Relaxed structures from a DFT study of Mn substituting for Al at the coincidence interface of NiAl(110) with Ta-terminated WC-type TaN(0001)

They can include metastable forms and reference structures, such as a clean host or a free molecule. Learned potentials proposed many of the starting structures, and made any amorphous part.

A periodic cell (Al77MnN60Ni78Ta80, net moment 4.4 μB), relaxed in r2SCAN with the first 66 atoms held:
296
Lattice="-8.5906 8.0993 0 -5.7271 -12.149 0 -0.0582 0.4346 23.472" pbc="T T T"
Ni -6.718 -8.091 0.208
Ni -8.602 -3.862 0.227
Ni -9.191 -7.837 0.317
Ni -6.102 -4.305 0.259
Ni -3.56 -4.176 0.258
Ni -12.082 -3.805 0.308
Ni -11.728 -0.152 0.332
Ni -0.564 -0.095 0.284
Ni -8.913 0.208 0.302
Ni -9.167 4.173 0.252
Ni -5.968 4.305 0.345
Al -4.942 -9.923 0.364
Al -4.818 -6.424 0.356
Al -10.448 -5.653 0.384
Al -2.179 -2.166 0.442
Al -10.343 -2.115 0.378
Al -7.555 -1.764 0.414
Al -1.997 1.885 0.4
Al -10.459 2.085 0.374
Al -7.443 2.376 0.408
Al -7.668 6.096 0.378
Al -4.993 -2.033 0.492
Ni -3.462 -0.178 0.512
Ni -6.156 0.343 0.475
Al -4.598 2.141 0.517
Al -7.687 -6.005 0.758
N -4.347 -6.405 20.047
N -5.057 -9.253 20.054
N -7.192 -7.238 20.104
N -9.377 -5.212 20.108
N -6.496 -4.389 20.088
N -3.619 -3.574 20.053
N -11.529 -3.186 20.069
N -8.662 -2.391 20.101
N -5.774 -1.571 20.094
N -2.891 -0.736 20.09
N -10.801 -0.348 20.075
N -7.946 0.446 20.101
N -5.075 1.257 20.11
N -2.199 2.089 20.079
N -10.095 2.502 20.054
N -7.24 3.281 20.074
N -4.354 4.089 20.077
N -9.35 5.323 20.077
N -6.504 6.116 20.08
N -8.64 8.171 20.066
Ta -6.258 -10.439 21.516
Ta -8.389 -8.433 21.543
Ta -5.473 -7.631 21.539
Ta -10.57 -6.49 21.504
Ta -4.807 -4.744 21.475
Ta -12.706 -4.4 21.525
Ta -6.971 -2.798 21.55
Ta -4.045 -1.955 21.532
Ta -12.017 -1.556 21.528
Ta -1.183 -1.141 21.531
Ta -9.159 -0.771 21.541
Ta -11.3 1.288 21.519
Ta -8.502 2.066 21.524
Ta -5.632 2.887 21.543
Ta -10.563 4.123 21.522
Ta -7.689 4.861 21.549
Ta -7.681 -5.612 21.599
Ta -9.924 -3.611 21.555
Ta -6.274 0.002 21.598
Ta -3.388 0.92 21.597
Ni -3.379 -6.101 2.349
Ni -11.928 -1.973 2.342
Ni -6.303 -10.108 2.409
Al -4.815 -8.116 2.396
Ni -11.886 -5.939 2.377
Al -13.409 -3.989 2.358
Al -4.81 -4.05 2.413
Al -1.968 -4.039 2.374
Al -10.445 -3.922 2.402
Ni -8.965 -1.926 2.431
Al -1.957 -0.009 2.43
Al -10.435 0.055 2.375
Ni -9.018 2.125 2.377
Al -7.605 4.181 2.377
Ni -9.123 6.115 2.381
Al -7.701 -8.069 2.473
Ni -6.166 -6.07 2.538
Al -7.587 -3.966 2.47
Ni -3.461 -2.008 2.512
Ni -6.227 -1.929 2.543
Al -7.606 0.133 2.453
Al -4.807 0.071 2.52
Ni -6.152 2.144 2.494
Ni -3.339 2.053 2.527
Al -4.757 4.153 2.455
Ni -9.134 -5.988 2.579
Ni -11.939 -3.954 4.378
Ni -3.367 -3.966 4.423
Al -13.375 -1.961 4.393
Al -10.484 -1.957 4.414
Al -1.921 -1.972 4.448
Ni -11.908 0.049 4.392
Ni -0.494 0.045 4.42
Al -10.498 2.093 4.397
Ni -9.066 4.126 4.374
Ni -6.197 4.109 4.45
Al -7.632 6.145 4.406
Al -7.649 -10.067 4.487
Ni -9.102 -8.023 4.519
Ni -6.223 -8.034 4.455
Al -10.538 -5.994 4.519
Al -7.652 -6.016 4.522
Al -4.749 -6.028 4.467
Ni -9.061 -3.992 4.478
Ni -6.216 -4.019 4.492
Al -7.643 -1.961 4.524
Al -4.817 -1.96 4.54
Ni -3.367 0.044 4.516
Ni -9.053 0.076 4.463
Ni -6.227 0.084 4.542
Al -7.64 2.11 4.473
Al -4.78 2.091 4.534
Ni -6.195 -10.028 6.439
Al -4.748 -8.02 6.429
Ni -3.331 -5.967 6.446
Al -13.375 -3.973 6.406
Ni -11.929 -1.961 6.419
Al -10.506 0.073 6.442
Al -10.489 4.128 6.42
Al -7.614 4.106 6.441
Al -7.642 -8.016 6.51
Ni -11.964 -5.987 6.508
Ni -6.202 -6.015 6.517
Al -10.517 -3.993 6.471
Al -7.653 -3.982 6.546
Al -4.81 -3.962 6.468
Ni -9.097 -1.969 6.507
Ni -3.33 -1.949 6.504
Al -7.668 0.062 6.546
Al -1.907 0.076 6.463
Ni -9.089 2.096 6.473
Ni -3.34 2.104 6.526
Ni -9.047 6.139 6.452
Ni -9.092 -6.014 6.572
Ni -6.241 -1.94 6.581
Al -4.778 0.07 6.563
Ni -6.217 2.062 6.558
Al -4.801 4.112 6.553
Ni -12.022 -4.011 8.428
Ni -3.398 -3.943 8.367
Al -13.361 -1.938 8.441
Ni -11.908 0.057 8.436
Ni -0.484 0.102 8.409
Ni -9.006 4.098 8.371
Al -7.596 -9.98 8.517
Ni -6.131 -7.967 8.465
Al -4.749 -5.957 8.499
Al -10.536 -2.021 8.504
Al -1.853 -1.939 8.513
Ni -9.176 0.033 8.537
Ni -3.238 0.109 8.536
Al -10.548 2.105 8.5
Al -7.656 6.099 8.532
Ni -9.04 -8.001 8.576
Al -10.57 -6.068 8.567
Al -7.618 -5.946 8.576
Ni -9.139 -4.013 8.562
Ni -6.164 -3.912 8.584
Al -7.697 -1.964 8.591
Al -4.73 -1.881 8.561
Ni -6.237 0.065 8.609
Al -7.705 2.022 8.555
Al -4.728 2.081 8.585
Ni -6.267 4.02 8.6
Mn -10.513 4.151 10.257
Al -13.564 -4.002 10.431
Ni -6.122 -9.774 10.481
Al -4.595 -7.974 10.454
Al -7.449 -7.768 10.543
Al -10.759 -4.22 10.501
Ni -11.988 -2.214 10.456
Al -1.823 0.296 10.545
Ni -6 -5.82 10.592
Ni -3.487 -5.816 10.643
Al -7.674 -4.02 10.572
Al -4.688 -3.626 10.555
Ni -6.351 -1.782 10.64
Al -10.599 -0.148 10.554
Al -4.656 -0.05 10.571
Al -7.818 0.185 10.586
Ni -6.054 1.906 10.608
Al -7.731 3.739 10.581
Al -4.754 4.119 10.578
Ni -9.154 -5.97 10.698
Ni -9.163 -2.12 10.665
Ni -2.901 -1.764 10.739
Ni -3.198 2.254 10.654
Ni -8.953 5.94 10.714
Ni -6.432 5.953 10.697
Ni -9.604 1.989 10.77
Ta -6.281 -10.521 12.835
Ta -11.99 -1.507 12.832
Ta -10.555 4.102 12.847
Ta -8.498 -8.458 12.906
Ta -5.628 -7.641 12.887
Ta -10.557 -6.406 12.898
Ta -7.68 -5.664 12.882
Ta -4.84 -4.87 12.917
Ta -12.637 -4.394 12.881
Ta -9.775 -3.563 12.892
Ta -6.978 -2.776 12.901
Ta -4.187 -1.997 12.869
Ta -1.252 -1.178 12.889
Ta -9.117 -0.719 12.906
Ta -6.277 0.063 12.899
Ta -3.423 0.849 12.889
Ta -11.256 1.277 12.881
Ta -8.331 2.094 12.881
Ta -5.567 2.907 12.907
Ta -7.674 4.971 12.946
N -5.079 -9.27 14.322
N -9.346 -5.205 14.348
N -3.649 -3.593 14.326
N -11.484 -3.164 14.329
N -2.934 -0.77 14.333
N -10.79 -0.342 14.344
N -2.221 2.068 14.335
N -10.057 2.482 14.325
N -9.362 5.329 14.344
N -8.641 8.149 14.33
N -7.238 -7.247 14.36
N -4.354 -6.44 14.351
N -6.504 -4.412 14.35
N -8.639 -2.358 14.357
N -5.798 -1.567 14.358
N -7.915 0.467 14.368
N -5.068 1.272 14.355
N -7.207 3.314 14.38
N -4.365 4.121 14.372
N -6.482 6.143 14.365
Ta -11.987 -1.561 15.749
Ta -10.557 4.107 15.748
Ta -6.262 -10.476 15.75
Ta -8.413 -8.453 15.778
Ta -5.549 -7.647 15.762
Ta -10.553 -6.415 15.783
Ta -7.695 -5.614 15.779
Ta -4.831 -4.807 15.768
Ta -12.7 -4.387 15.761
Ta -9.836 -3.581 15.771
Ta -6.977 -2.78 15.78
Ta -4.116 -1.971 15.765
Ta -1.253 -1.157 15.764
Ta -9.122 -0.748 15.778
Ta -6.26 0.058 15.784
Ta -3.4 0.862 15.773
Ta -11.271 1.272 15.761
Ta -8.406 2.088 15.775
Ta -5.545 2.894 15.786
Ta -7.692 4.923 15.786
N -5.067 -9.26 17.198
N -7.217 -7.233 17.22
N -4.353 -6.427 17.201
N -9.358 -5.207 17.223
N -6.505 -4.402 17.219
N -3.633 -3.584 17.201
N -11.508 -3.18 17.206
N -8.646 -2.374 17.222
N -5.783 -1.564 17.222
N -2.92 -0.751 17.213
N -10.795 -0.349 17.207
N -7.929 0.459 17.224
N -5.066 1.267 17.228
N -2.204 2.078 17.212
N -10.079 2.49 17.201
N -7.215 3.293 17.224
N -4.353 4.101 17.224
N -9.365 5.324 17.208
N -6.498 6.135 17.216
N -8.645 8.159 17.201
Ta -6.259 -10.467 18.643
Ta -5.545 -7.631 18.648
Ta -4.83 -4.797 18.637
Ta -12.704 -4.398 18.648
Ta -11.989 -1.561 18.644
Ta -11.273 1.276 18.641
Ta -10.555 4.115 18.638
Ta -8.408 -8.448 18.663
Ta -10.556 -6.427 18.659
Ta -7.693 -5.614 18.681
Ta -9.842 -3.592 18.664
Ta -6.981 -2.778 18.668
Ta -4.109 -1.958 18.657
Ta -1.246 -1.15 18.653
Ta -9.127 -0.758 18.663
Ta -6.26 0.051 18.679
Ta -3.396 0.868 18.673
Ta -8.413 2.076 18.657
Ta -5.547 2.88 18.67
Ta -7.695 4.916 18.659

A periodic cell (Al77MnN60Ni78Ta80, net moment 4.1 μB), relaxed in r2SCAN with the first 66 atoms held:
296
Lattice="-8.5906 8.0993 0 -5.7271 -12.149 0 -0.0582 0.4346 23.472" pbc="T T T"
Ni -6.718 -8.091 0.208
Ni -8.602 -3.862 0.227
Ni -9.191 -7.837 0.317
Ni -6.102 -4.305 0.259
Ni -3.56 -4.176 0.258
Ni -12.082 -3.805 0.308
Ni -11.728 -0.152 0.332
Ni -0.564 -0.095 0.284
Ni -8.913 0.208 0.302
Ni -9.167 4.173 0.252
Ni -5.968 4.305 0.345
Al -4.942 -9.923 0.364
Al -4.818 -6.424 0.356
Al -10.448 -5.653 0.384
Al -2.179 -2.166 0.442
Al -10.343 -2.115 0.378
Al -7.555 -1.764 0.414
Al -1.997 1.885 0.4
Al -10.459 2.085 0.374
Al -7.443 2.376 0.408
Al -7.668 6.096 0.378
Al -4.993 -2.033 0.492
Ni -3.462 -0.178 0.512
Ni -6.156 0.343 0.475
Al -4.598 2.141 0.517
Al -7.687 -6.005 0.758
N -4.347 -6.405 20.047
N -5.057 -9.253 20.054
N -7.192 -7.238 20.104
N -9.377 -5.212 20.108
N -6.496 -4.389 20.088
N -3.619 -3.574 20.053
N -11.529 -3.186 20.069
N -8.662 -2.391 20.101
N -5.774 -1.571 20.094
N -2.891 -0.736 20.09
N -10.801 -0.348 20.075
N -7.946 0.446 20.101
N -5.075 1.257 20.11
N -2.199 2.089 20.079
N -10.095 2.502 20.054
N -7.24 3.281 20.074
N -4.354 4.089 20.077
N -9.35 5.323 20.077
N -6.504 6.116 20.08
N -8.64 8.171 20.066
Ta -6.258 -10.439 21.516
Ta -8.389 -8.433 21.543
Ta -5.473 -7.631 21.539
Ta -10.57 -6.49 21.504
Ta -4.807 -4.744 21.475
Ta -12.706 -4.4 21.525
Ta -6.971 -2.798 21.55
Ta -4.045 -1.955 21.532
Ta -12.017 -1.556 21.528
Ta -1.183 -1.141 21.531
Ta -9.159 -0.771 21.541
Ta -11.3 1.288 21.519
Ta -8.502 2.066 21.524
Ta -5.632 2.887 21.543
Ta -10.563 4.123 21.522
Ta -7.689 4.861 21.549
Ta -7.681 -5.612 21.599
Ta -9.924 -3.611 21.555
Ta -6.274 0.002 21.598
Ta -3.388 0.92 21.597
Ni -3.379 -6.103 2.346
Ni -11.927 -1.973 2.34
Ni -6.301 -10.115 2.411
Al -4.818 -8.119 2.391
Ni -11.882 -5.941 2.379
Al -4.808 -4.053 2.413
Al -13.405 -3.992 2.359
Al -1.965 -4.042 2.374
Al -10.443 -3.924 2.401
Ni -8.961 -1.928 2.429
Al -1.954 -0.013 2.432
Al -10.431 0.053 2.369
Al -7.601 0.131 2.449
Ni -9.014 2.122 2.376
Al -7.602 4.178 2.381
Ni -9.121 6.112 2.381
Al -7.699 -8.074 2.473
Ni -6.167 -6.073 2.537
Al -7.586 -3.969 2.47
Ni -3.457 -2.012 2.513
Ni -6.224 -1.933 2.542
Al -4.804 0.068 2.52
Ni -3.336 2.048 2.528
Ni -6.149 2.143 2.496
Al -4.754 4.15 2.458
Ni -9.131 -5.992 2.582
Ni -11.932 -3.96 4.383
Ni -3.363 -3.975 4.427
Al -13.368 -1.969 4.393
Al -10.48 -1.964 4.409
Al -1.917 -1.978 4.449
Ni -11.906 0.041 4.371
Ni -0.486 0.04 4.422
Ni -9.048 0.07 4.446
Al -10.494 2.088 4.393
Ni -9.063 4.119 4.379
Al -7.627 6.139 4.406
Al -7.641 -10.073 4.491
Ni -9.094 -8.03 4.525
Ni -6.219 -8.042 4.456
Al -10.534 -6.001 4.522
Al -7.647 -6.022 4.524
Al -4.747 -6.034 4.463
Ni -9.059 -3.996 4.483
Ni -6.215 -4.023 4.49
Al -7.64 -1.967 4.523
Al -4.814 -1.965 4.538
Ni -3.363 0.039 4.518
Ni -6.222 0.078 4.54
Al -7.637 2.105 4.475
Al -4.774 2.086 4.536
Ni -6.194 4.102 4.459
Ni -6.175 -10.04 6.447
Al -4.739 -8.031 6.415
Ni -3.329 -5.972 6.438
Al -13.36 -3.986 6.413
Ni -11.915 -1.977 6.42
Al -10.502 0.062 6.416
Al -10.485 4.12 6.427
Ni -9.039 6.133 6.448
Al -7.626 -8.029 6.515
Ni -11.959 -6.008 6.51
Ni -6.192 -6.021 6.518
Al -10.512 -4.007 6.481
Al -7.653 -3.994 6.547
Al -4.807 -3.968 6.464
Ni -9.099 -1.984 6.504
Ni -3.33 -1.957 6.5
Al -7.661 0.053 6.532
Al -1.9 0.073 6.463
Ni -9.089 2.087 6.478
Ni -3.331 2.1 6.531
Al -7.618 4.095 6.453
Ni -9.084 -6.03 6.575
Ni -6.24 -1.95 6.581
Al -4.774 0.064 6.565
Ni -6.211 2.056 6.558
Al -4.794 4.098 6.557
Ni -11.997 -4.048 8.445
Ni -3.392 -3.932 8.375
Ni -11.904 0.059 8.382
Ni -0.464 0.109 8.406
Ni -9.028 4.077 8.405
Al -7.571 -9.991 8.525
Ni -6.092 -7.989 8.464
Al -4.737 -5.962 8.504
Al -13.308 -1.956 8.462
Al -10.532 -2.018 8.541
Al -1.843 -1.918 8.485
Ni -9.158 0.022 8.48
Ni -3.235 0.105 8.539
Al -7.7 2.018 8.547
Al -10.555 2.062 8.5
Al -7.661 6.078 8.533
Ni -9.022 -8.023 8.578
Al -10.559 -6.099 8.566
Al -7.601 -5.971 8.575
Ni -9.142 -4.039 8.567
Ni -6.167 -3.926 8.568
Al -7.703 -1.974 8.591
Al -4.737 -1.885 8.561
Ni -6.243 0.06 8.613
Al -4.721 2.07 8.587
Ni -6.259 4.008 8.605
Al -10.549 4.152 10.194
Al -13.564 -4.053 10.433
Ni -6.057 -9.806 10.477
Al -4.522 -7.984 10.461
Al -7.4 -7.825 10.537
Al -10.734 -4.319 10.527
Ni -11.933 -2.311 10.538
Al -1.825 0.264 10.545
Ni -6.009 -5.836 10.595
Ni -3.497 -5.757 10.644
Al -7.665 -4.021 10.57
Al -4.742 -3.614 10.569
Ni -6.382 -1.762 10.645
Mn -10.583 -0.127 10.569
Al -4.647 -0.075 10.577
Al -7.866 0.21 10.584
Ni -6.038 1.885 10.615
Al -7.708 3.712 10.596
Al -4.737 4.114 10.578
Ni -9.053 -6.022 10.68
Ni -9.155 -2.141 10.68
Ni -2.913 -1.824 10.71
Ni -3.187 2.234 10.653
Ni -8.994 5.87 10.698
Ni -6.479 5.912 10.704
Ni -9.623 2.084 10.778
Ta -6.29 -10.52 12.832
Ta -12.002 -1.497 12.847
Ta -10.557 4.11 12.828
Ta -8.504 -8.451 12.902
Ta -5.627 -7.639 12.887
Ta -10.554 -6.403 12.892
Ta -7.682 -5.663 12.886
Ta -4.849 -4.866 12.924
Ta -12.64 -4.387 12.887
Ta -9.784 -3.548 12.895
Ta -6.985 -2.775 12.905
Ta -4.194 -1.989 12.871
Ta -1.247 -1.182 12.883
Ta -9.119 -0.723 12.912
Ta -6.283 0.064 12.897
Ta -3.428 0.855 12.889
Ta -11.26 1.284 12.87
Ta -8.337 2.08 12.884
Ta -5.576 2.913 12.904
Ta -7.671 4.972 12.95
N -5.087 -9.268 14.327
N -9.349 -5.202 14.349
N -3.654 -3.59 14.321
N -11.488 -3.16 14.333
N -2.937 -0.768 14.33
N -10.793 -0.339 14.345
N -2.227 2.072 14.334
N -10.059 2.482 14.32
N -9.361 5.33 14.34
N -8.643 8.151 14.33
N -7.241 -7.246 14.361
N -4.358 -6.437 14.352
N -6.508 -4.41 14.355
N -8.643 -2.36 14.365
N -5.801 -1.565 14.36
N -7.919 0.464 14.375
N -5.073 1.274 14.353
N -7.211 3.315 14.379
N -4.368 4.124 14.37
N -6.481 6.146 14.364
Ta -10.558 4.108 15.742
Ta -6.265 -10.475 15.75
Ta -8.416 -8.452 15.776
Ta -5.552 -7.645 15.763
Ta -10.555 -6.413 15.782
Ta -7.698 -5.613 15.78
Ta -4.833 -4.805 15.769
Ta -12.702 -4.386 15.762
Ta -9.839 -3.581 15.774
Ta -6.979 -2.779 15.783
Ta -4.117 -1.97 15.764
Ta -11.991 -1.559 15.754
Ta -1.255 -1.155 15.761
Ta -9.125 -0.747 15.781
Ta -6.263 0.059 15.784
Ta -3.402 0.863 15.772
Ta -11.273 1.274 15.758
Ta -8.409 2.089 15.774
Ta -5.548 2.896 15.785
Ta -7.694 4.924 15.786
N -5.07 -9.258 17.199
N -7.219 -7.232 17.22
N -4.354 -6.426 17.201
N -9.36 -5.207 17.225
N -6.507 -4.401 17.221
N -3.633 -3.583 17.2
N -11.51 -3.18 17.208
N -8.648 -2.373 17.225
N -5.784 -1.563 17.223
N -2.921 -0.75 17.213
N -10.797 -0.347 17.208
N -7.93 0.46 17.225
N -5.067 1.268 17.228
N -2.206 2.079 17.212
N -10.081 2.491 17.199
N -7.217 3.294 17.224
N -4.355 4.102 17.223
N -9.368 5.324 17.206
N -6.499 6.136 17.217
N -8.647 8.16 17.201
Ta -6.26 -10.466 18.643
Ta -5.546 -7.631 18.648
Ta -4.83 -4.796 18.637
Ta -12.705 -4.398 18.648
Ta -11.99 -1.56 18.645
Ta -11.274 1.277 18.641
Ta -10.555 4.116 18.637
Ta -8.409 -8.448 18.663
Ta -10.557 -6.427 18.659
Ta -7.694 -5.613 18.682
Ta -9.843 -3.591 18.666
Ta -6.981 -2.778 18.669
Ta -4.11 -1.958 18.656
Ta -1.247 -1.15 18.652
Ta -9.128 -0.758 18.664
Ta -6.261 0.052 18.679
Ta -3.397 0.869 18.672
Ta -8.414 2.077 18.656
Ta -5.548 2.881 18.669
Ta -7.696 4.916 18.658

A periodic cell (Al77MnN60Ni78Ta80, net moment 4.6 μB), relaxed in r2SCAN with the first 66 atoms held:
296
Lattice="-8.5906 8.0993 0 -5.7271 -12.149 0 -0.0582 0.4346 23.472" pbc="T T T"
Ni -6.718 -8.091 0.208
Ni -8.602 -3.862 0.227
Ni -9.191 -7.837 0.317
Ni -6.102 -4.305 0.259
Ni -3.56 -4.176 0.258
Ni -12.082 -3.805 0.308
Ni -11.728 -0.152 0.332
Ni -0.564 -0.095 0.284
Ni -8.913 0.208 0.302
Ni -9.167 4.173 0.252
Ni -5.968 4.305 0.345
Al -4.942 -9.923 0.364
Al -4.818 -6.424 0.356
Al -10.448 -5.653 0.384
Al -2.179 -2.166 0.442
Al -10.343 -2.115 0.378
Al -7.555 -1.764 0.414
Al -1.997 1.885 0.4
Al -10.459 2.085 0.374
Al -7.443 2.376 0.408
Al -7.668 6.096 0.378
Al -4.993 -2.033 0.492
Ni -3.462 -0.178 0.512
Ni -6.156 0.343 0.475
Al -4.598 2.141 0.517
Al -7.687 -6.005 0.758
N -4.347 -6.405 20.047
N -5.057 -9.253 20.054
N -7.192 -7.238 20.104
N -9.377 -5.212 20.108
N -6.496 -4.389 20.088
N -3.619 -3.574 20.053
N -11.529 -3.186 20.069
N -8.662 -2.391 20.101
N -5.774 -1.571 20.094
N -2.891 -0.736 20.09
N -10.801 -0.348 20.075
N -7.946 0.446 20.101
N -5.075 1.257 20.11
N -2.199 2.089 20.079
N -10.095 2.502 20.054
N -7.24 3.281 20.074
N -4.354 4.089 20.077
N -9.35 5.323 20.077
N -6.504 6.116 20.08
N -8.64 8.171 20.066
Ta -6.258 -10.439 21.516
Ta -8.389 -8.433 21.543
Ta -5.473 -7.631 21.539
Ta -10.57 -6.49 21.504
Ta -4.807 -4.744 21.475
Ta -12.706 -4.4 21.525
Ta -6.971 -2.798 21.55
Ta -4.045 -1.955 21.532
Ta -12.017 -1.556 21.528
Ta -1.183 -1.141 21.531
Ta -9.159 -0.771 21.541
Ta -11.3 1.288 21.519
Ta -8.502 2.066 21.524
Ta -5.632 2.887 21.543
Ta -10.563 4.123 21.522
Ta -7.689 4.861 21.549
Ta -7.681 -5.612 21.599
Ta -9.924 -3.611 21.555
Ta -6.274 0.002 21.598
Ta -3.388 0.92 21.597
Ni -11.928 -1.97 2.342
Ni -6.305 -10.11 2.409
Al -4.818 -8.114 2.396
Ni -3.381 -6.098 2.35
Ni -11.885 -5.937 2.376
Al -13.408 -3.987 2.357
Al -4.812 -4.05 2.414
Al -1.969 -4.038 2.373
Al -10.446 -3.92 2.402
Ni -8.966 -1.923 2.431
Al -1.958 -0.009 2.428
Al -10.436 0.058 2.376
Ni -9.019 2.128 2.379
Al -7.604 4.181 2.377
Ni -9.123 6.115 2.377
Al -7.702 -8.07 2.473
Ni -6.17 -6.07 2.539
Al -7.59 -3.965 2.47
Ni -3.464 -2.008 2.509
Ni -6.229 -1.929 2.542
Al -7.607 0.135 2.451
Al -4.808 0.071 2.519
Ni -6.151 2.145 2.492
Ni -3.34 2.052 2.526
Al -4.756 4.154 2.454
Ni -9.135 -5.987 2.581
Ni -3.365 -3.967 4.425
Ni -11.939 -3.949 4.381
Al -13.378 -1.957 4.393
Al -10.485 -1.953 4.413
Al -1.924 -1.972 4.442
Ni -0.496 0.048 4.414
Ni -11.91 0.053 4.392
Al -10.497 2.097 4.4
Ni -9.067 4.128 4.374
Ni -6.195 4.109 4.449
Al -7.628 6.148 4.397
Al -7.651 -10.067 4.488
Ni -9.103 -8.022 4.52
Ni -6.228 -8.033 4.458
Al -10.54 -5.99 4.522
Al -7.656 -6.013 4.524
Al -4.754 -6.026 4.465
Ni -9.065 -3.987 4.482
Ni -6.223 -4.017 4.492
Al -7.644 -1.959 4.527
Al -4.82 -1.96 4.537
Ni -3.367 0.045 4.514
Ni -9.052 0.079 4.462
Ni -6.229 0.086 4.538
Al -7.639 2.112 4.471
Al -4.78 2.093 4.531
Ni -6.202 -10.019 6.439
Al -4.752 -8.014 6.428
Ni -3.334 -5.965 6.438
Al -13.381 -3.967 6.404
Ni -11.932 -1.957 6.415
Al -10.506 0.073 6.439
Al -10.484 4.14 6.443
Al -7.616 4.107 6.442
Ni -9.031 6.138 6.413
Al -7.647 -8.008 6.512
Ni -11.973 -5.984 6.512
Ni -6.208 -6.008 6.519
Al -10.525 -3.99 6.476
Al -7.657 -3.977 6.549
Al -4.815 -3.962 6.463
Ni -9.1 -1.969 6.508
Ni -3.342 -1.955 6.485
Al -7.665 0.062 6.546
Al -1.912 0.069 6.47
Ni -9.082 2.098 6.469
Ni -3.345 2.113 6.521
Ni -9.098 -6.006 6.579
Ni -6.236 -1.938 6.586
Al -4.78 0.074 6.558
Ni -6.216 2.067 6.553
Al -4.803 4.121 6.553
Ni -12.039 -4.006 8.432
Ni -3.409 -3.957 8.373
Al -13.365 -1.919 8.438
Ni -11.912 0.05 8.434
Ni -0.479 0.167 8.406
Ni -8.993 4.059 8.401
Al -7.603 -9.955 8.522
Ni -6.134 -7.948 8.469
Al -4.748 -5.953 8.497
Al -10.542 -2.017 8.507
Mn -1.837 -1.902 8.51
Ni -9.171 0.026 8.534
Ni -3.267 0.157 8.534
Al -10.55 2.079 8.471
Al -7.694 6.105 8.535
Ni -9.046 -7.981 8.581
Al -10.586 -6.055 8.572
Al -7.623 -5.934 8.582
Ni -9.148 -4.006 8.567
Ni -6.17 -3.908 8.585
Al -7.696 -1.962 8.593
Al -4.709 -1.88 8.559
Ni -6.226 0.064 8.616
Al -7.691 2.017 8.555
Al -4.734 2.099 8.584
Ni -6.264 4.035 8.596
Al -10.524 4.17 10.173
Al -13.587 -4.019 10.44
Ni -12.016 -2.193 10.449
Ni -6.121 -9.76 10.484
Al -4.587 -7.94 10.461
Al -10.78 -4.198 10.504
Al -1.839 0.278 10.531
Al -7.451 -7.747 10.55
Ni -5.979 -5.806 10.599
Ni -3.46 -5.758 10.614
Al -7.685 -4.016 10.576
Al -4.714 -3.607 10.57
Ni -6.373 -1.773 10.647
Al -10.59 -0.114 10.551
Al -4.641 -0.081 10.582
Al -7.826 0.21 10.591
Ni -6.021 1.886 10.626
Al -7.685 3.72 10.599
Al -4.753 4.122 10.582
Ni -9.182 -5.952 10.701
Ni -9.172 -2.105 10.665
Ni -9.595 2.062 10.742
Ni -3.195 2.254 10.659
Ni -8.961 5.864 10.738
Ni -6.44 5.96 10.696
Ni -2.886 -1.814 10.768
Ta -6.282 -10.524 12.831
Ta -11.986 -1.507 12.828
Ta -10.549 4.107 12.82
Ta -8.498 -8.46 12.908
Ta -5.632 -7.645 12.889
Ta -10.555 -6.407 12.902
Ta -7.681 -5.668 12.882
Ta -4.843 -4.872 12.92
Ta -12.636 -4.393 12.886
Ta -9.773 -3.565 12.893
Ta -6.978 -2.779 12.905
Ta -4.194 -1.993 12.88
Ta -1.243 -1.18 12.884
Ta -9.115 -0.721 12.909
Ta -6.279 0.062 12.901
Ta -3.423 0.851 12.891
Ta -11.253 1.285 12.874
Ta -8.329 2.088 12.885
Ta -5.566 2.908 12.911
Ta -7.663 4.968 12.955
N -5.076 -9.271 14.321
N -4.354 -6.44 14.35
N -9.345 -5.206 14.35
N -3.648 -3.593 14.32
N -11.482 -3.165 14.33
N -2.933 -0.77 14.333
N -10.789 -0.342 14.341
N -2.221 2.067 14.335
N -10.054 2.481 14.317
N -9.357 5.329 14.339
N -8.639 8.149 14.331
N -7.238 -7.248 14.362
N -6.504 -4.414 14.352
N -8.639 -2.36 14.36
N -5.8 -1.567 14.363
N -7.915 0.464 14.371
N -5.069 1.271 14.357
N -7.206 3.312 14.383
N -4.363 4.12 14.376
N -6.479 6.145 14.37
Ta -6.26 -10.477 15.75
Ta -11.986 -1.561 15.748
Ta -10.555 4.106 15.74
Ta -8.412 -8.454 15.779
Ta -5.548 -7.648 15.762
Ta -10.552 -6.415 15.785
Ta -7.694 -5.615 15.78
Ta -4.829 -4.808 15.767
Ta -12.699 -4.387 15.763
Ta -9.836 -3.581 15.773
Ta -6.977 -2.781 15.783
Ta -4.115 -1.972 15.766
Ta -1.252 -1.157 15.762
Ta -9.122 -0.748 15.779
Ta -6.26 0.057 15.786
Ta -3.399 0.861 15.774
Ta -11.27 1.272 15.757
Ta -8.406 2.087 15.775
Ta -5.545 2.893 15.788
Ta -7.692 4.922 15.788
N -5.066 -9.26 17.198
N -7.216 -7.233 17.22
N -4.352 -6.427 17.2
N -9.357 -5.207 17.225
N -6.505 -4.403 17.22
N -3.631 -3.585 17.199
N -11.508 -3.18 17.207
N -8.646 -2.374 17.224
N -5.782 -1.565 17.224
N -2.919 -0.751 17.214
N -10.794 -0.349 17.206
N -7.929 0.459 17.225
N -5.065 1.266 17.229
N -2.203 2.077 17.213
N -10.079 2.49 17.198
N -7.215 3.293 17.225
N -4.352 4.1 17.225
N -9.366 5.323 17.206
N -6.497 6.135 17.218
N -8.644 8.159 17.201
Ta -6.259 -10.467 18.642
Ta -5.544 -7.631 18.647
Ta -4.829 -4.797 18.637
Ta -12.704 -4.398 18.648
Ta -11.988 -1.561 18.644
Ta -11.273 1.276 18.64
Ta -10.554 4.115 18.637
Ta -8.407 -8.448 18.663
Ta -10.556 -6.428 18.66
Ta -7.693 -5.614 18.682
Ta -9.842 -3.592 18.665
Ta -6.98 -2.779 18.669
Ta -4.109 -1.959 18.657
Ta -1.246 -1.15 18.652
Ta -9.127 -0.758 18.664
Ta -6.26 0.051 18.68
Ta -3.396 0.868 18.673
Ta -8.413 2.076 18.657
Ta -5.547 2.88 18.67
Ta -7.695 4.916 18.659
